Calculated properties

Calculations on the complex formed by a S-on-C substitution and a vanadium-on-Si substitution in 4H-SiC in P63mc, no. 186 (4H polytype, charge +1, spin 1, on the quasi-cubic site of C and the quasi-cubic site of Si, about C3v symmetry, nucleus: Si with 3 C at 1.84 to 1.85 Å and 1 S at 2.18 Å, 3.73 Å from the atom with the most spin, mean of 3 alike) with DD-PBE0 on HSE06 geometries (remark: the isotropic part lacks core polarization) yield an isotropic ²⁹Si hyperfine coupling a of -6.80 MHz and an axial ²⁹Si hyperfine coupling b (A∥ = a + 2b) of -0.88 MHz.

Calculations on interstitial O in amorphous In-Ga-O with an In/Ga atomic ratio of 1/5 (site average) with DD-PBE0 + transition-state theory with r²SCAN prefactors (remark: a learned potential made the glass; not checked against measurements; a lower hop is often missed) yield a log10 of the lowest-barrier hop's rate per second (charge -2, the spare oxide ion moves on, at 100 °C) of 1.0, a log10 of the lowest-barrier hop's rate per second (charge -2, the spare oxide ion moves on, at 250 °C) of 4.5 and a log10 of the lowest-barrier hop's rate per second (charge -2, the spare oxide ion moves on, at 400 °C) of 6.4.

With HSE06-D3(BJ)//r²SCAN+rVV10 with a ωB97M-V cluster correction, we obtain for the etch step (*NH)Si(CH3)3 + HF(g) + H2O(g) → *NH2 + H2O(g) + SiF(CH3)3(g) (HF breaking the last Si-N back bond, with H2O as the proton's relay) on hydroxylated (101) face of α-cristobalite (SiO2) bearing 4.9 Q³ silanols per nm² (cell area 1.63 nm²) (remark: not checked against measurements; a better way to the gas may need less) a desorption energy of both gaseous products of 1.20 eV.

Calculations on an O atom (neighbours In at 2.11 Å (which has 5 O), In at 2.19 Å (6 O), In at 2.31 Å (6 O), In at 2.34 Å (6 O), In at 2.62 Å (6 O); 2.44 Å from the defect) at an O vacancy (charge +2; the missing O was bonded to 3 In; nearest metals In at 2.2 Å, In at 2.3 Å, In at 2.4 Å, In at 3.1 Å and In at 3.2 Å) in amorphous In2O3 with r²SCAN ΔSCF (remark: not checked against measurements; a learned potential made the glass; without the cell's charged background, about 0.2 eV higher per unit of positive charge) yield a core-level O 1s binding-energy shift (relative to its element's mean in the defect-free film) of 0.39 eV.

With harmonic transition-state theory on rev-vdW-DF2, we obtain for the reaction Ru(C6H6)(chd)* → Ru(chd)* + C6H6* on Al-terminated RuAl(100) precovered with 22.3 Ru per nm² (1.61 nm² cell, chd: 1,3-cyclohexadiene) (remark: this method missed its lab check on clean surfaces' barriers; the saddle has no imaginary mode on a rigid slab; the program warned about an electronic state; the search may have missed a lower arrangement of the layer; an earlier saddle may be higher; may be too fast, as any rise to the separated fragments isn't counted) a log10 of the reaction probability per collision from the gas (300 °C) of 0.0.

With CCSD(T) with measured sublimation enthalpies, we obtain for the reaction Ni(Me-amd)2(g) + 4 H2O2(g) → Ni(s) + 4 CO2(g) + 4 HCN(g) + 11 H2(g) (Me-amd: N,N'-dimethylacetamidinate) a reaction enthalpy at 298 K of -6.37 eV.

Calculations on a surface In atom (bonded to 3 As, and to 2 F of the adsorbate; 2.4 Å below the adsorbate-free surface's top heavy atom) beside reacted ClF3 (split into Cl (on As and In), F (on Ga), F (on In) and F (on Ga and In)) on bare, unpassivated (110) In0.5Ga0.5As (coverage 0.69 × 10¹⁴ cm⁻²) with HSE06 ΔSCF on r²SCAN+rVV10 geometries (remark: its lab check passed, but had no case like this; the alloy is an ordered stand-in; its calibration, in a metal, may not carry over; other products may be lower) yield a core-level In 3d5/2 binding energy (from the vacuum level of the adsorbate-free surface, calibrated to one measured line) of 449.22 eV.

Calculations on an O atom (bonded to 3 Ga; 3.25 Å from the defect) at an O vacancy (charge +2; the missing O was bonded to 3 Ga; nearest metals Ga at 1.6 Å, Ga at 2.5 Å, Ga at 2.7 Å, Ga at 3.2 Å and Ga at 3.3 Å) in glassy Ga2O3 with LAK on r²SCAN geometries (remark: such values missed their lab check; a learned potential made the glass) yield a quadrupole coupling C_Q of ¹⁷O of 4.97 MHz.

Calculations on the complex formed by a P-on-N substitution and interstitial Ga in wurtzite GaN (total magnetization (μB): 1 for q = +2, 0 for q = +1) with DD-r²SCAN (remark: one charge is never the lowest (negative U); such values missed their lab check) yield an emission width at 0 K (electron capture at charge +2) of 0.36 eV and an emission width at 0 K (hole capture at charge +1) of 0.39 eV.

Calculations on the complex formed by a C-on-O substitution and a La-on-Hf substitution in baddeleyite-type HfO2 (defect charge -1, O site with CN = 4, C1 point symmetry) with r2SCAN meta-GGA yield a bond length C-O (at the defect) of 1.572 Å and a net spin moment of 0 μB.

Calculations on the reaction chd* → cyclo[CH2CHCHCHCHCH]* + H* on Ir(111) precovered with 1.9 (MeCp) per nm² (1.61 nm² cell, chd: 1,3-cyclohexadiene) with harmonic transition-state theory on r²SCAN+rVV10//rev-vdW-DF2 (remark: the same calculation in rev-vdW-DF2 missed its lab check on clean surfaces' barriers; any barrier to entering the layer is left out; may be too fast, as any rise to the separated fragments isn't counted) yield a log10 of the reaction probability per collision from the gas (300 °C, if the layer doesn't block it) of 0.0.

Calculations on vacancy-assisted Hf migration in TiB2 in P6/mmm, no. 191 (substitutional on the Ti site, paired with V_Ti) with r2SCAN meta-GGA (remark: this method missed its lab check; may not be converged with the cell's size) yield an activation energy of diffusion at a fixed vacancy concentration of 6.61 eV.

With r²SCAN ΔSCF on r²SCAN+rVV10 geometries, we obtain for a surface Al atom (bonded to 3 N; 2.1 Å below the adsorbate-free surface's top heavy atom) beside intact adsorbed pyridine on F/AlN(0001) at θ = 0.75 F per surface Al (coverage 1.00 × 10¹⁴ cm⁻²) (remark: its lab check passed, but had no case like this; the slab has an unscreened polarization field; a bond of the surface opens) a final-state (screening) part of the Al 2p3/2 shift (relative to the substrate's own line) of 0.11 eV.

With r²SCAN+rVV10, we obtain for one Cl2 molecule in amorphous TiSi2O6 (at one cell's lowest site, centred 2.98 Å from the nearest atom of the undisturbed glass, closest contact Cl to O 3.22 Å, at rest) (remark: a learned potential made the glass; bonds of the glass change; for the intact gas, which may also react with the glass) a Bader charge of the molecule of 0.01 e, a bond length in the molecule of 1.984 Å, a largest displacement of an atom of the glass of 0.69 Å, a strain energy of the glass of 0.08 eV and a strain energy that stays once the gas is removed of 0.08 eV.

With HSE06 hybrid DFT, we obtain for interstitial H near the interface of HfO2 on GaN(0001) (1.0 Å into the amorphous HfO2 from interface 1, the Ga face, (0001), of GaN against HfO2, bonded to 1 O at charge +1, bonded to 2 Hf at charge -1) (remark: one site in one model; not converged with the cell's size; this method missed its lab check; includes rebonding) a mass-weighted displacement ΔQ between the charge states (+1/-1) of 24.8 amu^½ Å.

Calculations on an O atom (bonded to 3 Hf at 2.02 to 2.09 Å; 2.5 Å from the defect's centre; 3.3 Å into the monoclinic HfO2 from the interface) at an O vacancy (charge -1; spin moment 1 μB; 2.5 Å into the monoclinic HfO2 from the interface) in a stack of monoclinic HfO2(001) on amorphous SiO2 with HSE06 hybrid DFT (remark: one small model of the interface) yield an intrinsic-atomic-orbital (IAO) charge of O (ground state) of -0.71 e.

With DFT (PBEsol), we obtain for a Mg adatom on Ag(111) (adsorbed without reacting with the surface) (remark: the same calculation in r2SCAN+rVV10 missed its lab check) a binding energy against the free atom (positive if bound) of 1.62 eV.

With HSE06+D3(BJ)//r²SCAN+rVV10, we obtain for a 4-atom Sb cluster on bare Si(100), with buckled dimers (p(2×2)) (lowest form found, unreacted with the surface) (remark: the same calculation in r2SCAN+rVV10 missed its lab check; the intact adatom is only metastable) a binding energy per atom against isolated adatoms (positive if bound) of 0.64 eV.

Calculations on the complex formed by an Al-on-Ge substitution and a F-on-O substitution in α-quartz GeO2 in P3121, no. 152 (charge -1, spin 1/2, about C1 symmetry, nucleus: Ge with 3 O at 1.79 Å, with the most spin) with r²SCAN on HSE06 geometries (remark: this charge is never the stable one; the isotropic part lacks core polarization) yield an isotropic ⁷³Ge hyperfine coupling a of -824 MHz and an axial ⁷³Ge hyperfine coupling b (A∥ = a + 2b) of -16.0 MHz.

Calculations on one Xe atom in amorphous hydrogenated silicon carbide (a-SiC:H) containing 42 at.% hydrogen (Si40C44H60 model) (at one cell's bottleneck, in a ring of 9 Si and 9 C atoms, centred 1.31 Å from the nearest atom of the undisturbed glass, closest contact Xe to H 2.27 Å, at the transition state) with r²SCAN+rVV10 (remark: the glass is a bond-switching model) yield a Bader charge of Xe of 0.05 e, a largest displacement of an atom of the glass of 1.82 Å and a strain energy of the glass of 2.35 eV.

With RPBE on r²SCAN+rVV10 geometries, we obtain for single Zr atom on freestanding 1T-PtS2 monolayer with one S vacancy in the top S layer (remark: not checked against measurements; assumes that the spin changes freely; at its deepest site the atom has taken the place of one Pt, which it pushed off; a lower state that displaces an atom of the sheet isn't counted) a barrier to pass through the sheet from its deepest site of 3.29 eV.

With r²SCAN+rVV10, we obtain for the etch step (*Ge)2(*GeBr)GeBr + H2O(g) + H2O(g) → (*Ge)2(*GeBr)Ge(OH) + HBr(g) + H2O(g) (H2O replacing Br, with a second H2O as the proton's relay) on bromine-passivated Ge(100)-2×1 surface with one bromine atom on each dimer atom (cell area 1.28 nm²) (remark: the saddle may be that of another motion; so low a frequency is only rough) a lower bound on the transition state's imaginary frequency of 35 cm-1.

With r2SCAN meta-GGA, we obtain for an O atom (bonded to 2 Ga and 1 Zn; 3.05 Å from the defect) at an O vacancy (charge 0; the missing O was bonded to 1 Ga and 3 Zn; nearest metals Zn at 1.6 Å, Zn at 1.6 Å, Zn at 1.9 Å, Ga at 2.2 Å and Ga at 3.2 Å) in gallium zinc oxide (amorphous, 1 Ga per 1 Zn) (remark: such values missed their lab check; a learned potential made the glass) a quadrupole coupling C_Q of ¹⁷O of 5.02 MHz and a field-gradient asymmetry η of 0.72.

Calculations on (Mg, Sb) co-doped anatase TiO2 (4 Mg_Ti + 8 Sb_Ti in 12 f.u.) (stress-free, lowest-energy arrangement identified) with DFT (PBEsol) (remark: the same calculation in r2SCAN+rVV10 missed its lab check; these methods wrongly put other TiO2 phases below rutile) yield an energy relative to the rutile phase of 318.8 meV per formula unit.

Calculations on the reaction Rh(CH2CHCH2)(CO)2* → Rh(CH2CHCH2)(CO)* + CO* on Al/Rh-terminated RhAl(110) precovered with 15.8 Rh per nm² (1.01 nm² cell) with harmonic transition-state theory on RPBE//rev-vdW-DF2 (remark: it may split as it lands; may be too fast, as any rise to the separated fragments isn't counted) yield a log10 of the forward rate constant in s⁻¹ (200 °C) of 13.0, a log10 of the forward rate constant in s⁻¹ (300 °C) of 13.1 and a log10 of the forward rate constant in s⁻¹ (400 °C) of 13.1.

With PBEsol on HSE06 geometries, we obtain for the complex formed by a N-on-O substitution and an Y-on-La substitution in hexagonal La2O3 (charge 0, spin 1/2, on the O site with 6 La at a mean 2.73 Å, about Cs symmetry, nucleus: Y with 6 O at 2.24 to 2.73 Å and 1 N at 2.69 Å, part of the defect, 2.69 Å from the atom with the most spin) (remark: the isotropic part lacks core polarization) an isotropic ⁸⁹Y hyperfine coupling a of 4.44 MHz and an axial ⁸⁹Y hyperfine coupling b (A∥ = a + 2b) of -0.40 MHz.

With r2SCAN meta-GGA, we obtain for the complex formed by a S-on-As substitution and an interstitial H atom in cubic GaAs (spin state with total moment 0 μB for defect charge +2 and 1 μB for defect charge +1, metastable form of the defect at charge +1) (remark: one charge is never the lowest (negative U); the pair isn't bound at some charges) a mass-weighted displacement ΔQ between the charge states (+2/+1) of 2.88 amu^½ Å and a largest displacement of an atom between the charge states (+2/+1) of 0.21 Å.

Calculations on randomly placed Ti atoms on Ni sites in NiSi in Pnma (6.2 per 100 lattice sites, or 12% of the Ni sites, atoms at rest, averaged over directions) with PBEsol + Kubo-Greenwood (remark: a cell changed shape, which a film might not allow) yield a residual resistivity of 170 μΩ cm and a residual resistivity per defect concentration of 27 μΩ cm per % of sites.

Calculations on the band of the rock of CH3 bonded to three Mo (mixed with the torsion of CH3 bonded to three Mo; the lower in wavenumber of 2 such; one mode per cell) at the reacting site after the step AlMe3 → AlMe2* + Me* on bare molybdenum (110) substrate (1.1 nm² surface cell) with rev-vdW-DF2 (remark: such values missed their lab check in r2SCAN+rVV10; the product may have lower forms) yield a harmonic wavenumber of 452 cm-1.

With HSE06 hybrid DFT, we obtain for an O vacancy with added Cl near the Al2O3/Si(001) interface (0.2 Å from the upper (001) face of Si, interface 1, into amorphous Al2O3) (remark: one site in one model) a net spin moment (charge state 0) of 1 μB, a length of the Cl atom's shortest bond, to Al (charge state 0) of 2.186 Å, an intrinsic atomic orbital (IAO) charge of the Cl atom (charge state 0) of -0.27 e and a largest Hirshfeld spin of one atom, on Si (charge state 0) of 0.42 μB.

Calculations on the gas-phase dissociative electron attachment e⁻ + NbF4(NEtMe) → NbF4⁻ + NEtMe with ωB97M-V//ωB97X-D3(BJ) (remark: not checked against measurements) yield a thermochemical threshold energy at 0 K of 1.32 eV.

With HSE06-D3(BJ)//r²SCAN+rVV10, we obtain for the reaction In(CH3)3(g) → In(CH3)2* + CH3* (dissociative adsorption; In(CH3)2 goes to the P atom and CH3 to the In atom) at two top atoms that face each other across a trough (bare In and bare P) on bare InP (110) surface (cell area 1.47 nm²) (remark: r2SCAN+rVV10 missed its lab check on barriers; a barrierless path may exist; a higher saddle may lie on the way; a lower path may exist; the saddle covers only a later part of the step; the saddle covers only part of the step; the saddle may be that of another motion) a reverse barrier of 0.06 eV.